First-principles data

At the r2SCAN+D3(BJ) level, the neutral point defect V(Cu) (site 1 of 3) in ScCu₉In₂ (space group C2/m, #12) (36-atom cell, chemical potentials of the pure elements) shows a defect formation enthalpy ΔH_f of 0.53 eV.
According to SOGGA, the point defect Sn(Tl) in YPdTl (space group P31m, #157) (sublattice concentration 1/9) has a DOS near E_F (about ±0.4 eV) of 0.599 states/eV per atom.
At the DFT-PBEsol level, a (110) slab of PtAu₃ (roughly 8 Å in thickness, a {100} face of the cubic parent, outermost gold substituted with iron) shows an average nearest-neighbor distance of 2.603 Å, a thickness t measured between outermost atomic centres of 5.744 Å and a shortest interatomic distance between a substituted site and the remainder of the film of 2.532 Å.
According to DFT-r2SCAN, the (100) surface of Ta2WB2 (space group P4/mbm) (9.1 Å film) has a surface formation energy of 3.93 J m⁻².
According to DFT (LDA), a neutral Se vacancy (site 2 of 2) in Pd3Se4 (space group R-3m) (28-atom cell) has a DOS near E_F (about ±0.4 eV) of 0.399 states/eV per atom.
At the DFT-HSE06 level, a neutral Se vacancy (next to 3 In) in a sheet of InSe2 (24-atom cell) shows a calculated max. energy gap near E_F of 0.344 eV, a calculated HOMO-LUMO energy gap ΔE_HL of 0.323 eV, a total magnetization of the cell of 2 μB and a largest single-site spin moment (m_max) of 0.353 μB.
According to r2SCAN+D3(BJ)-ATM, the (100) La₂ScTe₂S₂ surface (space group I4/mmm, #139) (9.5 Å thick) has a work function Φ of 3.13 eV.
At the DFT-HSE06 level, the (010) Pt₂GeSi surface (space group Pmc2₁, #26) (12.0 Å thick) shows a DOS near E_F (about ±0.2 eV) of 0.335 states/eV per atom.
At the DFT-PBEsol level, the neutral point defect V(Sn) in Sr₃PtIn₃Sn₂ (space group P31m, #157) (27-atom supercell) shows a DOS near E_F (about ±0.4 eV) of 0.437 states/eV per atom.
According to OFR2, the point defect P(S) (site 1 of 3) in HfPt₂S₃Se₃ (space group P3m1, #156) (sublattice concentration 1/12) (remark: doubtful: the moment doesn't fit the electron count, so bands are partly filled on this k-mesh) has a total magnetization of the cell of 0.568 μB and a largest single-site spin moment (m_max) of 0.059 μB.
According to DFT-HSE06, the (110) Fe₃Al₂B₂ surface (space group Cmmm, #65) (8.5 Å thick) has a DOS near E_F (about ±0.2 eV) of 0.212 states/eV per atom, a spin polarisation near the Fermi level of 4.01 % and a largest single-site spin moment (m_max) of 2.855 μB.
According to DFT-HSE06, the point defect W(Ag) (site 1 of 2) in 4H-Ag (sublattice concentration 1/36) (remark: doubtful) has a DOS near E_F (about ±0.4 eV) of 0.289 states/eV per atom.
According to PET-OMAD-S (machine-learned potential), a neutral Pd vacancy (site 2 of 4) in NbPd9Al2 (space group P4/mmm) (48-atom cell, from the pure elements) has a defect formation enthalpy ΔH_f of 1.69 eV.
At the DFT-r2SCAN level, FeCoNi₄ (space group Pmm2, #25) shows a DOS near E_F (about ±0.2 eV) of 0.823 states/eV per atom, a spin polarisation near the Fermi level of -64.44 % and a largest single-site spin moment (m_max) of 3.022 μB.
At the MACE-MPA-0 (machine-learned potential) level, the point defect Mg(In) (6-fold site) in In₃S₄ (space group I4₁/amd, #141) (sublattice concentration 1/12) (remark: doubtful) shows a substitutional energy of -2.56 eV.
According to DFT-HSE06, PtPbAsO6 (space group P312) has a DOS near E_F (about ±0.4 eV) of 0.230 states/eV per atom.
According to DFT-r2SCAN, a neutral Co vacancy in Fe2CoPt9 (space group P4/mmm) (48-atom cell) (remark: not the ground state) has an average outward movement of the atoms coordinating the defect site of -0.017 Å and a maximum host-atom displacement Δr_max of 0.032 Å.
According to SG4, the (100) PbFCl-type YSF surface (20.5 Å thick) has an EA of 4.00 eV.
At the DFT-PBEsol level, In₃Bi₃Se₈ (space group R-3m, #166) shows a DOS near E_F (about ±0.4 eV) of 0.239 states/eV per atom.
At the DFT-HSE06 level, the point defect Al(Zn) in Cu₂ZnSiSSe₃ (space group Cm, #8) (sublattice concentration 1/4) (remark: doubtful: it includes the strain energy of another functional's geometry) shows a substitutional energy of 1.17 eV.
According to DFT-r2SCAN, the neutral point defect Bᵢ in CrPd₁₄Ag (space group P4/mmm, #123) (32-atom supercell) has a DOS near E_F (about ±0.4 eV) of 1.103 states/eV per atom, a spin polarisation near the Fermi level of 26.91 %, a total magnetization of the cell of 3.707 μB and a largest single-site spin moment (m_max) of 3.340 μB.
According to DFT-r2SCAN, the neutral point defect v(V) (site 3 of 5) in V₁₂RuGe₃ (space group Pmmm, #47) (32-atom supercell) has an average outward movement of the atoms coordinating the defect site of -0.024 Å and a maximum host-atom displacement Δr_max of 0.154 Å.
According to DFT-PBEsol, Ba substituting for Sc in rock-salt ScS (space group Fm-3m) (1 in 16) has an a-axis lattice constant of 5.228 Å, an average bond length at the dopant site (6 nearest neighbors) of 2.794 Å and a change in average atomic volume of 4.774 %.
At the DFT-r2SCAN level, the point defect Al(Ge) (site 4 of 8) in SnGe₈C (space group Cm, #8) (sublattice concentration 1/24) shows a substitutional energy of 0.30 eV.
At the r2SCAN+rVV10 level, Ti₅Ru₄Zn (space group P4/mmm, #123) shows a DOS near E_F (about ±0.2 eV) of 0.264 states/eV per atom.
According to MACE-MPA-0 (machine-learned potential), SrCaS₂ (space group I4₁/amd, #141) has an atomic volume of 25.7 Å3/atom.
According to DFT-r2SCAN, the (11-20) surface of PdPt2Sb2 (space group R-3m) (8.0 Å film) has a work function Φ of 4.74 eV.
At the DFT-PBEsol level, a neutral Hf vacancy in VHfNbC3 (space group P3m1) (24-atom cell) shows a DOS near E_F (about ±0.4 eV) of 0.363 states/eV per atom.
According to DFT-r2SCAN, Ga5Al2As5Sb2 (space group P1) has an a-axis lattice constant of 4.110 Å, a lattice parameter b of 9.179 Å and a lattice parameter c of 10.05 Å.
At the HSEsol level, the point defect Ge(Al) (next to 4 P) in Al₆P₅As (space group C222, #21) (4.17% Ge doping) (remark: doubtful) shows a total magnetization of the cell of 0.250 μB and a largest single-site spin moment (m_max) of 0.028 μB.
At the DFT-HSE06 level, TiV7O16 (space group P1) shows a calculated E_gap of 1.85 eV.
At the BLYP level, the (100) SrIr₂Si₂ surface (space group P4/nmm, #129) (6.2 Å thick) (remark: doubtful: it includes the strain energy of another functional's geometry) shows a surface formation energy of 0.91 J m⁻².